First-principles data

Calculations on one CO2 molecule in GeS2 (amorphous) (at one cell's lowest site, centred 3.4 Å from the nearest atom of the undisturbed glass, closest contact O to S 3.19 Å) with r²SCAN on r²SCAN+rVV10 geometries (remark: not checked against measurements; a learned potential made the glass) yield a dissolution energy (referenced to the free gas, negative if favorable) of -0.17 eV.
With r²SCAN+rVV10//rev-vdW-DF2, we obtain for CHOH on Rh(111) + 2.5 Me-amd/nm² precoverage (1.57 nm² cell, Me-amd: N,N'-dimethylacetamidinate) (remark: the same calculation in rev-vdW-DF2 missed its lab check on clean surfaces; the slab's lower magnetic state isn't used; the clean surface's cell may differ in width) an adsorption energy difference from the bare surface (positive if weaker) of -0.07 eV.
With LAK on r²SCAN geometries, we obtain for an O atom (bonded to 1 In, 1 Ga and 2 Zn; 2.93 Å from the defect) at an O vacancy holding two H (charge 0; as two H on metals; the missing O was bonded to 2 Ga and 2 Zn; nearest metals Zn at 1.9 Å, Ga at 2.0 Å, Ga at 2.1 Å, Zn at 2.4 Å and Zn at 3.4 Å) in In-Ga-Zn oxide (amorphous, 1:3:2 metal atomic ratio) (remark: such values missed their lab check; a learned potential made the glass) a ¹⁷O QCC (C_Q) of 3.96 MHz.
With HSE06, we obtain for Cl on C's site next to Ga on Si's site in 4H-SiC [P63mc] (4H polytype, charge +1, spin 1/2, on the hexagonal site of C and the hexagonal site of Si, about Cs symmetry, nucleus: Si with 4 C at 1.89 to 1.91 Å and 1 Si at 2.63 Å, 2.63 Å from the atom with the most spin) a spin density integrated over the atom's Voronoi cell of 0.052 electrons, a site-projected net spin of p character (PAW sphere) of 0.001 electrons and a N_d↑ − N_d↓ in the atom's PAW sphere of 0.015 electrons.
With harmonic transition-state theory on RPBE//rev-vdW-DF2, we obtain for SiClI3* → SiClI2* + I* on Si-terminated HfSi(210) (b < c < a) (remark: an adsorbate has partly split; a pose with a barely broken bond is lower; it probably has a faster way to split) a decadic logarithm of the forward rate coefficient in s⁻¹ at 200 °C of 12.7, a decadic logarithm of the forward rate coefficient in s⁻¹ at 300 °C of 12.7 and a decadic logarithm of the forward rate coefficient in s⁻¹ at 400 °C of 12.6.
Calculations on an O atom (neighbours Zn at 1.94 Å (which has 4 O), In at 2.13 Å (4 O), In at 2.13 Å (5 O); 3.48 Å from the defect) at an O vacancy holding one H (charge 0; as H on metal; the missing O was bonded to 2 In and 1 Zn; nearest metals In at 1.9 Å, Zn at 2.0 Å, In at 2.5 Å, Ga at 3.3 Å and In at 3.5 Å) in In-Ga-Zn oxide (amorphous, 3:1:1 metal atomic ratio) with LAK on r²SCAN geometries (remark: not checked against measurements; a learned potential made the glass; it may ionize in a larger cell; this form is never the stable one in HSE06) yield an isotropic hyperfine interaction constant of the ¹⁷O nucleus of -26.0 MHz, a ¹⁷O HFC tensor principal value of least magnitude of -19.3 MHz, an intermediate-magnitude principal component of the oxygen-17 hyperfine interaction of -19.5 MHz and a ¹⁷O hyperfine principal value (largest in magnitude) of -39.4 MHz.
With r²SCAN+rVV10, we obtain for an antiparallel bilayer of GaSe-type AlS on GaS midway between AbbA BaaB and AbbA CbbC stacking (sites lettered from the bottom, anions in capitals, strained to a common lattice) (remark: not checked against measurements) a relative energy with respect to AbbA BaaB stacking of 13.60 meV per unit cell, a vertical separation between the closest atomic planes of neighboring layers of 3.335 Å and a potential step ΔV (upper minus lower vacuum) of 25.2 mV.
With HSE06, we obtain for an added F atom (bonded to 1 Si at 1.58 Å; 1.5 Å into the amorphous SiO2 from the interface) at an O vacancy with added 2 F (charge 0; at the interface) in a stack of model 2 of an amorphous SiO2 film on amorphous InGaZnO4 (remark: one small model of the interface) a net charge on F from ground-state IAO population analysis of -0.53 e.
With PBEsol, we obtain for vacancy-compensated Ba-doped Pca2₁ Hf0.5Zr0.5O2, Ba on 3.12% of cation sites and vacancies on 1.56% of O sites ((001) film at +3% biaxial strain, one quasi-random Zr16Hf15BaO63 cell, uniform polarization reversal with oxygen crossing the cation planes, through Pbcm) (remark: not checked against measurements) a transition-state energy for polarization switching, relative to the initial polar state of 156.3 meV per formula unit, a total energy change on polarization reversal with the dopant configuration frozen of 1.1 meV per formula unit and a P_s along c (ΔP/2) of 71.1 μC/cm².
With r²SCAN ΔSCF on r²SCAN+rVV10 geometries, we obtain for a Cl atom (bonded to W, and to Ta of the surface; Cl-W 2.51 Å, Cl-surface Ta 2.46 Å; one of 2 alike) of intact adsorbed WCl5 on TaN(100) (cubic, clean, distorted) (coverage 0.65 per nm²) (remark: not checked against measurements; the thin slab distorts; the surface is metastable, as it has a lower form; the slab is probably too thin, so it may be 0.4 eV off) a Cl 2p3/2 binding energy shift relative to Cl bonded to H in gas-phase HCl (work function of the adsorbate-free surface added) of -4.90 eV, a Cl 2p3/2 BE shift, initial-state part (adsorbate-free surface WF added, reference: Cl bonded to H in gas-phase HCl) of -1.07 eV and a Cl 2p3/2 BE shift due to final-state effects, referenced to Cl bound to H in HCl vapor (WF of the adsorbate-free surface added to the BE) of -3.83 eV.
With r²SCAN ΔSCF on r²SCAN+rVV10 geometries, we obtain for a C atom (in a molecule with no bond to the surface; bonded to 3 H and C) of intact adsorbed Si(nPr)(OMe)3 on β-Si3N4 (0001) with surface densities of 6.0 nm⁻² for NH2 and 6.0 nm⁻² for NH (coverage 0.67 per nm²) (remark: not checked against measurements) a core-level C 1s binding-energy shift (relative to C bonded to 3 H and C in gaseous Si(nPr)(OMe)3) of -1.05 eV, an initial-state part of the C 1s shift (relative to C bonded to 3 H and C in gaseous Si(nPr)(OMe)3) of -0.13 eV and a final-state (screening) part of the C 1s shift (relative to C bonded to 3 H and C in gaseous Si(nPr)(OMe)3) of -0.92 eV.
With LAK with a full core hole on r²SCAN geometries, we obtain for an O atom (neighbours Ga at 1.82 Å (which has 4 O), Ga at 1.96 Å (4 O), Zn at 2.07 Å (6 O)) in amorphous Ga-Zn oxide (Ga:Zn = 5:1) (defect-free, quenched sample 6, 1 eV broadening, energy scale calibrated to ZnO's measured peak) (remark: such values missed their lab check; a learned potential made the glass) a leading-edge position of the O K-edge XAS at σ_abs = 0.25 Mb of 531.75 eV, a normalized first moment of the O K-edge XAS spectrum over 528–548 eV of 538.56 eV, an O K-edge XAS peak position (1st of 2 peaks) of 533.3 eV and an O K-edge absorption peak energy (2nd of 2 peaks) of 541.3 eV.
Calculations on diffusion of the Si self-interstitial along the coincidence interface of tetragonal MoSi2(110) with Ta-terminated WC-type TaN(0001) (matched at 4:9 surface cells, rotated by 0.1°, TaN strained by 2.8% and 2.5%) with RPBE (remark: the same calculation in r2SCAN missed its lab check; an idealized interface) yield a migration barrier along [-111] of 0.89 eV, an E_m in the plane, perpendicular to [-111] of 0.89 eV, a minimum migration barrier over directions, relative to the bulk value of 0.51 eV and a migration barrier in the easiest direction minus the bulk's, plus the segregation energy of -1.39 eV.
With r²SCAN + harmonic transition-state theory, we obtain for an intact Al–O bond close to the Al2O3/Si(001) interface (1.8 Å into the amorphous Al2O3 from interface 1, the upper (001) face of Si against Al2O3, total charge 0, reaction: Al-O + H2 → Al-H + H-O) (remark: one path at one site in one model; only H's modes are counted, with one too many at the saddle; no tunnelling; not checked against measurements) a k_f,H/k_f,D at 125 °C of 0.9, a k_f,H/k_f,D at 400 °C of 1.1, a hydrogen/deuterium rate ratio of the back reaction at 125 °C of 1.7 and a hydrogen/deuterium rate ratio of the back reaction at 400 °C of 1.2.
Calculations on a Ga atom (bonded to 4 O; 3.33 Å from the defect) at interstitial H (charge -1; as a hydroxyl; nearest metals In at 2.5 Å, Ga at 2.6 Å, Ga at 2.6 Å, In at 3.0 Å and Ga at 3.2 Å) in amorphous In-Ga oxide (In:Ga = 1:5) with r2SCAN (remark: not checked against measurements; a learned potential made the glass; metals trap two of the electrons, and in HSE06 such forms are almost never as stable as charge +1; without the cell's charged background, about 0.2 eV higher per unit of positive charge; with the core hole its sign may differ) yield an initial-state Ga 1s binding energy relative to the average for gallium in the defect-free film of -0.08 eV and a Ga 1s BE shift (initial state only, same atom, defective minus pristine) of 0.04 eV.
Calculations on a freestanding [0001]-oriented nanowire, 0.48 nm in diameter, of NbSi2 (niobium disilicide) [P6_222, #180] (8 atoms per repeat, as Nb3Si5, 300 K, current along the wire) with RPBE on rescaled r²SCAN geometries (remark: not checked against measurements; partly reconstructed from the ideal cut; very sensitive to the Fermi level) yield a ballistic conductance G with a rigid -0.2 eV shift of the Fermi level of 0.870 G₀, a ballistic conductance G with a rigid -0.1 eV shift of the Fermi level of 0.996 G₀, a ballistic conductance G with a rigid +0.1 eV shift of the Fermi level of 1.65 G₀ and a ballistic conductance G with a rigid +0.2 eV shift of the Fermi level of 2.81 G₀.